First-principles data

amorphous InGaZnO4 with 6.9 OH per nm², C atom (in C6H18HfN3; bonded to 3 H and N; C-N 1.47 Å) of the adsorbed product of the step O-H* + Hf(NMe2)4 → O-Hf(NMe2)3* + HNMe2, coverage 0.86 per nm²
functional: HSE06 ΔSCF on r²SCAN+rVV10 geometries
remark: not checked against measurements; one small patch, and a learned potential made the glass; the surface is metastable, as it has a lower form; the product may have lower forms
C 1s CLS referenced to C bonded to 3 H and N in free Hf(NMe2)4, average of 8 like atoms: -0.07 eV

the aqueous cleavage of the Si-O bond of Si(OH)3-OAs(OH)2 (a cluster model of arsenic-doped oxide) by H2F3⁻, 3 further explicit waters, etchant at 1 mol/L, associative path
functional: LC-ωPBE-D3(BJ)/SMD//B3LYP-D4
remark: this method missed its lab check; in ωB97M-V/SMD it lies below a neighboring minimum, so is no barrier from that side
ΔG‡ for Si-O cleavage with H transfer via TS3 measured from the separated reactants at 25 °C: 26.2 kJ mol⁻¹

amorphous phase of In-Ga-Zn-O with 2:1:3 cation stoichiometry, O atom (neighbours Zn at 1.94 Å (which has 4 O), Ga at 1.96 Å (5 O), Zn at 2.03 Å (4 O), Zn at 2.06 Å (5 O); 3.04 Å from the defect) at an O vacancy holding one H (charge +1; as H on metal; the missing O was bonded to 1 In and 2 Zn; nearest metals Zn at 1.8 Å, In at 2.0 Å, Zn at 2.6 Å, Zn at 3.4 Å and Zn at 3.4 Å)
functional: HSE06 ΔSCF on r²SCAN geometries
remark: not checked against measurements; a learned potential made the glass; without the cell's charged background, about 0.2 eV higher per unit of positive charge
oxygen 1s core-level binding energy minus its mean value in the film without defects: 0.68 eV

reaction Ru(C2H5)Cp(CO)2* → Ru(cyclo[CCHCHCHCH])(C2H5)(CO)2* + H* on Ru(10-15) precovered with 8.9 CO per nm², cell cross-section 1.69 nm^2
functional: optB88-vdW//rev-vdW-DF2
remark: the same calculation in rev-vdW-DF2 missed its lab check on clean surfaces' barriers; the barrier may be far too high, as the path may not begin at the reactant's lowest pose; any barrier to entering the layer is left out
transition-state level on the energy profile, with the gas-phase reactant as zero: -0.94 eV

CH3CH2I(a) → CH3CHI(a) + H(a) on the Mo(110) surface with a preadsorbed bromine density of 5.3 atoms/nm², cell cross-section 1.12 nm^2
functional: harmonic transition-state theory on r²SCAN+rVV10//rev-vdW-DF2
remark: the same calculation in rev-vdW-DF2 missed its lab check on clean surfaces' barriers; the layer rearranges into a higher form than its reference, and a lower one may exist; the path may rise further; any barrier to entering the layer is left out; only an estimate, as no saddle converged; further bonds break past the saddle
log10 of the reactive sticking coefficient at 300 °C, neglecting site blocking by the layer: -12.9

TiSi2 (space group Cmcm), Au on Si's site, the lowest of the inequivalent sites, rich limits set by the pure elements or spontaneous vacancies, ignoring other compounds
functional: PBEsol on r²SCAN geometries
remark: not checked against measurements
defect formation energy of dissolved Au, Ti-rich chemical potentials, bulk Au reference: -0.69 eV
defect formation energy of dissolved Au, Si-rich chemical potentials, bulk Au reference: 0.32 eV

a single Mg adatom at an A step (with a square microfacet) of Rh(111)
functional: transition-state theory on RPBE with PBEsol's prefactor
remark: the same calculation in r2SCAN+rVV10 missed its lab check on barriers
hop-over (roll-over) step-descent rate per path at 25 °C: 410000 s⁻¹
hop-over (roll-over) step-descent rate per path at 100 °C: 9.1e+06 s⁻¹
hop-over (roll-over) step-descent rate per path at 250 °C: 3.1e+08 s⁻¹
hop-over (roll-over) step-descent rate per path at 400 °C: 2.2e+09 s⁻¹

reaction Al(CH3)2Cl* → Al(CH3)Cl* + CH3* on Al-terminated RuAl(100) precovered with 2.5 (EtCp) per nm², cell cross-section 1.61 nm^2
functional: RPBE//rev-vdW-DF2
remark: the barrier may be too high, as the path starts above the reactants' lowest state; the saddle has no imaginary mode on a rigid slab; the layer rearranges into a higher form than its reference, and a lower one may exist; the search may have missed a lower arrangement of the layer
transition-state level on the energy profile, with the gas-phase reactant as zero: 2.14 eV

Cu (space group Fm-3m, No. 225), ordered substitutional alloy with Ca occupying 1/16 of the Cu sites, Cu15Ca, no net charge, symmetry Im-3m, stretched along [110], other stresses zero
functional: r2SCAN
dilatation at 7.5% applied strain in tension: 1.2 %
dilatation at 10% applied strain in tension: 1.2 %

amorphous phase of In-Ga-Zn-O with 1:3:6 cation stoichiometry, O atom (neighbours Zn at 1.87 Å (which has 4 O), Zn at 1.97 Å (4 O), Zn at 2.03 Å (4 O), In at 2.23 Å (5 O); 3.72 Å from the defect) at an O vacancy (charge +2; the missing O was bonded to 1 In and 3 Zn; nearest metals Zn at 2.0 Å, Zn at 2.0 Å, In at 2.4 Å, Zn at 2.5 Å and Zn at 2.9 Å), 1 eV smearing, energy calibration from the experimental ZnO peak position
functional: LAK with a full core hole on r²SCAN geometries
remark: not checked against measurements; a learned potential made the glass
oxygen K-edge photoabsorption cross section at peak 1 of 4: 0.92 Mb
O K-edge XANES peak height (absolute cross section, 2nd of 4 peaks): 0.76 Mb
O K-edge XANES peak cross-section (peak 3 of 4): 0.80 Mb
σ_abs at the 4th of 4 O K-edge maxima: 0.45 Mb

zinc blende AlSb, copper interstitial defect (Cu_{i}), 1×10²⁰ cm⁻³ of defects in the +1 charge state, neglecting phonon-carrier scattering
functional: r²SCAN + T-matrix and Boltzmann transport
remark: this method missed its lab check on dopants that give free carriers; the defect's scattering is probably a little low
lattice thermal conductivity reduction at 300 K: 52 %
300 K thermal resistivity rise due to defects: 17 m K/kW

amorphous phase of ZnSnO3, reaction Sn-O + HF → Sn-F + H-O of one molecule with one Sn-O bond, one representative site: d(Sn–O) = 2.04 Å, attacked Sn neighbors 6 O, leaving O neighbors 2 Sn + 1 Zn, ∠Sn–O–X = 127°, 128° from this bond
functional: PBE0-D3(BJ) on r²SCAN+rVV10 geometries
remark: a learned potential made the glass; the molecule falls apart with no barrier; the attacked bond doesn't fully break
calculated product-state energy gap of the cell at the Gamma point: 2.97 eV

4H-SiC (space group P63mc, No. 186), silicon-site vacancy complexed with a vanadium-for-silicon substitution, hk configuration on the Si sublattice, M = 0 μB (q = +1) and 1 μB (q = 0), metastable geometry in the +1 charge state
functional: DD-r²SCAN
remark: the same atoms are lower as another defect; the spin is unsure; may be a broken-symmetry spin state; such values missed their lab check
relaxation energy in charge state +1, from the equilibrium geometry of charge state 0: 0.34 eV
Huang–Rhys factor in charge state +1, starting from the geometry of charge state 0: 4.8
1D effective phonon energy ħΩ, charge +1, +1/0 CCD: 62 meV
relaxation energy in charge state 0, from the equilibrium geometry of charge state +1: 0.36 eV
Huang–Rhys factor in charge state 0, starting from the geometry of charge state +1: 4.8
1D effective phonon energy ħΩ, charge 0, +1/0 CCD: 66 meV

ZnO:Re (P63mc, [Re] = 1.2×10²¹ cm⁻³, 2.78% of Zn sites), periodic array of neutral dopants, undoped r2SCAN lattice, site symmetry 1, no SOC
functional: HSE06 on r²SCAN geometries
remark: not checked against measurements; another form is close in energy, and other methods may prefer it
calculated first moment of the lowest majority-spin in-gap impurity band above the VBM: 0.48 eV
calculated minimum energy of the lowest spin-majority impurity band in the band gap, measured from the valence band maximum: 0.46 eV
calculated lowest spin-majority gap impurity band, upper edge above the VBM: 0.51 eV
fractional occupation of the lowest-energy majority-spin impurity band in the gap: 100 %
localization on Re of the lowest majority-spin impurity band in the gap: 66 %
Re-neighbor weight of the lowest impurity band in the majority-spin gap: 19 %

amorphous Al2O3 with 7.2 OH per nm², N atom (in C11H24N3Zr; bonded to H, 2 C and Zr; donating an H bond to O) of reacted ZrCp(NMe2)3 (turned into C11H24N3Zr (with H from the slab, on O)), coverage 0.45 per nm²
functional: PBEsol ΔSCF on r²SCAN+rVV10 geometries
remark: its lab check passed, but had no case like this; one small patch, and a learned potential made the glass; the surface is metastable, as it has a lower form; other products may be lower
N 1s binding energy (referenced to the vacuum level of the adsorbate-free surface, calibrated to one measured line): 404.80 eV

amorphous phase of In-Ga-Zn-O with 3:2:1 cation stoichiometry, O atom (bonded to 2 In and 2 Ga; 3.03 Å from the defect) at an O vacancy holding two H (charge +2; as one H on metal and a hydroxyl; the missing O was bonded to 1 In, 1 Ga and 1 Zn; nearest metals Zn at 1.9 Å, Ga at 1.9 Å, In at 2.3 Å, Ga at 3.3 Å and In at 3.7 Å)
functional: r2SCAN
remark: not checked against measurements; a learned potential made the glass; without the cell's charged background, about 0.2 eV higher per unit of positive charge; with the core hole its sign may differ
initial-state O 1s core-level binding energy shift relative to the O average in the defect-free film: 0.53 eV
O 1s BE shift (initial state only, same atom, defective minus pristine): 0.15 eV

niobium ad-atom on a single freestanding sheet of 2H-phase WS2
functional: r²SCAN+rVV10
remark: the same atoms are lower as another defect; such values missed their lab check
trap level E_t − E_v (+1/0): 0.90 eV
trap depth E_c − E_t (+1/0): 1.07 eV
(+1/0) charge transition level relative to the vacuum level: -5.05 eV
trap level E_t − E_v (0/−1): 2.34 eV
trap depth E_c − E_t (0/−1): -0.37 eV
(0/-1) charge transition level relative to the vacuum level: -3.61 eV

transition state for conversion of Nb(CH3)3Cl2 and CH3OH into Nb(CH3O)(CH3)2Cl2 and CH4 by homogeneous vapor-phase protonolysis, on the singlet surface
functional: ωB97X-D3(BJ)
imaginary frequency ν‡ (absolute value): 1311 cm^-1
Nb···H separation in the additional bonding contact between the reactants: 2.07 Å
Mayer bond order of the extra niobium–hydrogen bond connecting the two reactant fragments: 0.17
sum of Hirshfeld atomic charges Σq over the fragment from reactant 1: -0.04 e

ferroelectric LiNbO3 (space group R3c), Rh on Nb's site
functional: DD-RSH-CAM
remark: less sure for a partly filled d or f shell; a charge may not be stable; the carriers may be the host's own
trap level E_t − E_v (+3/+2): 1.71 eV
trap depth E_c − E_t (+3/+2): 4.48 eV

alpha-quartz SiO2 (space group P3221), Mg on Si's site next to a vacancy of O, net spin 0 μB at charge +2 and 1 μB at charge +1, in a metastable form at charge +1
functional: r2SCAN
remark: it has rearranged away from the named sites; an unsure charge correction; such energies were too low in their lab check
vertical emission energy for radiative electron capture at charge state +2: 1.56 eV
Franck-Condon photoionization energy for hole release from charge +2: 5.05 eV

4-atom Mg nanocluster on adsorbate-free beta-Si3N4(0001), most favorable adsorption geometry found, cluster unreacted with the surface
functional: PBEsol
remark: the same calculation in r2SCAN+rVV10 missed its lab check; an atom lies within the surface; the intact adatom is only metastable; the surface is metastable, as it has a lower form
detachment energy of one atom to an isolated adatom: 0.11 eV

amorphous phase of In-Ga-Zn-O with 2:3:1 cation stoichiometry, Ga atom (bonded to 4 O; 3.76 Å from the defect) at interstitial H (charge -1; as H on metal; nearest metals In at 1.7 Å, Zn at 2.7 Å, Zn at 2.9 Å, Ga at 3.3 Å and Ga at 3.8 Å)
functional: HSE06 on r²SCAN geometries
remark: such values missed their lab check; a learned potential made the glass; usually not the lowest form at this charge; includes a lasting rearrangement of the glass
⁷¹Ga quadrupole coupling constant (C_Q): 21.9 MHz

wurtzite ZnO (space group P63mc, No. 186), nitrogen-for-oxygen substitution complexed with a copper-for-zinc substitution (NO–CuZn), charge -1, spin 1/2, about C3v symmetry, nucleus: Cu with 1 N at 1.87 Å and 3 O at 2.04 Å, part of the defect and with the most spin
functional: HSE06
remark: transition-metal guests' couplings missed their lab check; much of the isotropic part may be the PAW potential's error; the orbital term is left out, and may be large
⁶³Cu HFC principal component of least magnitude: -276 MHz
intermediate-magnitude principal value of the ⁶³Cu hyperfine tensor: -276 MHz
largest-magnitude principal ⁶³Cu HFCC: 569 MHz
core-polarization contribution to the isotropic hyperfine coupling constant of ⁶³Cu: -195 MHz

InP (F-43m) with Tl on 1.56% of the In sites (3.1×10²⁰ cm⁻³), periodic array of neutral dopants, at the undoped r2SCAN+rVV10 lattice, no spin-orbit coupling
functional: TASK on r²SCAN geometries
remark: not checked against measurements
CB velocity ratio (doped/undoped, corrected for zone folding, at the E_F expected for 1 e⁻ per dopant): 1.08
unfolded conduction band (CB) weight at the Fermi level for an electron density equal to the dopant density: 95 %
Tl character of the CB (at E_F for 1 e⁻ per dopant): 8.6 %
conduction-band character from the original atom on the dopant site before substitution, at the one-electron-per-dopant Fermi level: 0.9 %

zinc blende ZnS (space group F-43m, No. 216), cobalt interstitial defect (Co_{i}), in the energetically most favorable arrangement on its migration route
functional: HSE06
remark: not checked against measurements
relaxation volume at charge +1, Fermi level at the top of the valence band: 8.4 Å³
V_rel (q = +1, E_F = CBM): 18.5 Å³

Ga2O3 (amorphous), O atom (bonded to 3 Ga; to 2 Ga without the defect; 2.69 Å from the defect) at an O vacancy holding two H (charge 0; as two H on metals; the missing O was bonded to 3 Ga; nearest metals Ga at 1.7 Å, Ga at 2.1 Å, Ga at 2.9 Å, Ga at 3.2 Å and Ga at 3.5 Å)
functional: LAK on r²SCAN geometries
remark: such values missed their lab check; a learned potential made the glass
C_Q(¹⁷O): 4.18 MHz

HfZrO4 (space group Pc), Al on Zr's site next to interstitial H, polar orthorhombic phase, Hf and Zr in alternate (001) planes, charge +1, spin 1/2, about C1 symmetry, nucleus: Zr with 7 O at 2.04 to 2.25 Å, 2.04 Å from the atom with the most spin
functional: PBEsol on HSE06 geometries
remark: a lower, rearranged state exists; the isotropic part is numerically unsure by about 3 MHz; the isotropic part lacks core polarization
⁹¹Zr Fermi contact term A_iso: 10.7 MHz

hydroxyl-covered monoclinic ZrO2(-111) with a bridging OH density of 4.5 × 10¹⁴ cm⁻², Mo atom (bonded to O and 4 Cl, and to 2 O of the surface) of intact adsorbed MoOCl4, coverage 0.75 × 10¹⁴ cm⁻²
functional: HSE06 ΔSCF on r²SCAN+rVV10 geometries
remark: its lab check passed, but had no case like this; its calibration, in a metal, may not carry over; a bond of the surface opens; less sure, as electrons probably drifted into a level that the hole pulls down; functionals disagree widely; less sure for a transition metal in a compound
Mo 3d5/2 binding energy (referenced to the vacuum level of the adsorbate-free surface, calibrated to one measured line): 238.31 eV

amorphous In-Ga-O with In:Ga = 2:1, O atom (bonded to 3 In and 1 Ga; to 2 In and 1 Ga without the defect; 2.42 Å from the defect) at interstitial H (charge -1; as H on metal; nearest metals In at 1.9 Å, In at 1.9 Å, Ga at 2.3 Å, In at 3.2 Å and Ga at 3.3 Å)
functional: HSE06 on r²SCAN geometries
remark: such values missed their lab check; a learned potential made the glass; usually not the lowest form at this charge
C_Q(¹⁷O): -2.69 MHz

amorphous phase of In-Ga-Zn-O with 1:4:1 cation stoichiometry, O atom (bonded to 3 Ga; 2.89 Å from the defect) at an O vacancy (charge +2; the missing O was bonded to 2 Ga and 1 Zn; nearest metals Ga at 2.2 Å, Zn at 2.5 Å, Ga at 2.9 Å, Ga at 3.0 Å and Ga at 3.2 Å)
functional: HSE06 on r²SCAN geometries
remark: such values missed their lab check; a learned potential made the glass; includes a lasting rearrangement of the glass
C_Q(¹⁷O): 6.04 MHz

baddeleyite-type HfO2, osmium-for-hafnium substitution (OsHf), charge +2, spin 1, about C1 symmetry, nucleus: Os with 7 O at 1.88 to 2.09 Å, part of the defect and with the most spin
functional: DD-PBE0 on HSE06 geometries
remark: transition-metal guests' couplings missed their lab check; much of the isotropic part may be the PAW potential's error; the PAW potential made test molecules' isotropic parts too large; the orbital term is left out, and may be large; the isotropic part lacks core polarization
isotropic hyperfine parameter a of ¹⁸⁹Os: -326 MHz

RuO4 adsorbed on bare TiN(111), ending in Ti, coverage 1.08 per nm², intact
functional: rev-vdW-DF2
remark: the same calculation in r2SCAN+rVV10 missed its lab check; partly dissociated, with a bond stretched by over 18%; at best metastable, as a reacted form is lower in r2SCAN+rVV10
adsorption energy (negative if bound): -11.64 eV